First-principles data

## LaYO3 in P3m1, +2.4% biaxial strain in the (0001) plane
HSE06@PBE results
calculated electronic band gap: 5.66 eV

## YSc4N5 in R-3m, +0.8% biaxial strain in the (10-10) plane
GGA-PBEsol results
calculated electronic band gap: 0.00 eV

## LiBiSe3 in R-3c
GGA-PBEsol results
calculated density: 6.249 g/cm3
average nearest-neighbor distance ⟨d_NN⟩: 2.531 angstrom
lattice parameter a: 7.708 angstrom
⟨d⟩ from the Se site to its 3 NNs: 2.736 angstrom

## ZrAl3-type MnPd3, ferromagnetic configuration
GGA-PBE results
largest atomic spin magnetic moment: 3.964 μB
expt.: MnPd3 (tetragonal, I4/mmm): ordered moment = 4.1 μB (for Mn, 77 K)